| Crystal | Symmetry | System | Theory | Remark | Result |
|---|---|---|---|---|---|
| InGaZnO4 | #10 | vacancy–H complex (V_Zn–H_i), Ga and Zn ordered in rows, charge 0, spin 1/2, about C1 symmetry, nucleus: Zn with 4 O at 1.97 to 2.00 Å, 2.0 Å from the atom with the most spin | DD-PBE0 on HSE06 geometries | this charge is never the stable one; the isotropic part lacks core polarization | ⁶⁷Zn isotropic hyperfine interaction A_iso -16.0 MHz; ⁶⁷Zn dipolar hyperfine coupling T (A∥ = a_iso + 2T) -0.93 MHz |
| amorphous SiO2 with 4.1 OH per 100 Å² of surface | - | MoO2Cl2 adsorbed on a full inhibitor layer of trimethoxy(propyl)silane (bound by Si(nPr)(OMe)3 + H* → SiC5H13O2* + CH4O; 2.8 per nm²), 1.45 nm² periodic slab model | r²SCAN+rVV10 | one patch of a glass that a learned potential made; the slab has a lower form | nearest-neighbor distance from the molecule's Mo to inhibitor O 3.37 angstrom; precursor Mo height above the top non-hydrogen atom of the undisturbed layer 1.4 angstrom; Q_Bader(adsorbate) -0.01 e |
| clean Ru(0001) | - | reaction FC6H4NH2 → C6H5FN* + H* (by N-H scission), 1.01 nm² supercell, gas pressure 10 Pa | transition-state theory on rev-vdW-DF2//r²SCAN+rVV10 | this method missed its lab check on sticking probabilities; assumes that the H is carried off; with estimated vibrations | base-10 logarithm of the per-site net rate in s⁻¹ at 150 °C, assuming no competing reactions 3.9; base-10 logarithm of the per-site net rate in s⁻¹ at 250 °C, assuming no competing reactions 4.3; base-10 logarithm of the per-site net rate in s⁻¹ at 350 °C, assuming no competing reactions 4.3; base-10 logarithm of the per-site net rate in s⁻¹ at 450 °C, assuming no competing reactions 4.3 |
| monoclinic HfO2 | #14 | Mg–N complex (Mg_Hf–N_O), most stable configuration of each charge state | DFT (r2SCAN) | not checked against measurements | V_rel (q = +1, EF = VBM) 3.0 Å^3; charge-state +1 relaxation volume, Fermi level pinned to the conduction band edge 3.8 Å^3; dΔE_f/dε for (001) in-plane biaxial strain (positive in tension), q = +1, εF = 0 at the VBM -128 meV/%; first derivative of the defect formation energy with respect to tensile strain, [100] uniaxial stress, q = +1, Fermi level pinned at the top of the valence band -79 meV/% |
| clean Cu(100) | - | ordered monolayer of the phosphonic acid C11H25O3P (R-PO(OH)2 → RPO3H* + ½ H2, R = undecyl), coverage 5.26 molecules nm⁻², 2 per surface cell | rev-vdW-DF2 | a proton has passed between the heads, so the equation gives their average form | no. of gauche bonds in tails 0 per cell; mean number of adsorbate–substrate bonds 2.5 per molecule; mean bonding distance between oxygen in the molecule and copper in the surface 2.03 angstrom |
| SiO2/Si3N4 interface | - | N atom (bonded to 4 Si at 1.74 to 2.02 Å; 2.4 Å from the defect's centre; 6.1 Å into the amorphous Si3N4 from the interface) at an N vacancy (charge -3; 4.6 Å into the amorphous Si3N4 from the interface) in a stack | hybrid DFT (HSE06) | one small model of the interface; atoms move off their sites | IAO-derived net atomic charge q(N) in the ground state -1.08 e |
| gas-phase reaction MoO(OH)4 → MoO(OH)3 + OH | - | - | a collision-limit estimate on ωB97M(2)//PBE0-D3(BJ) | not checked against measurements | upper-limit estimate of log10(k∞ / s⁻¹) at T = 200 °C -15.0; upper-limit estimate of log10(k∞ / s⁻¹) at T = 300 °C -9.1; upper-limit estimate of log10(k∞ / s⁻¹) at T = 400 °C -5.0 |
| anatase TiO2 | I41/amd | interstitial Ta, in the growth that favours it most, with chemical potentials relative to the elements of -1.01 eV for Ta | r²SCAN with HSE06 band edges | a lower state may be missing; not checked against measurements | formation energy E_f of the defect with charge +3 for a Fermi level at the top of the valence band -8.82 eV |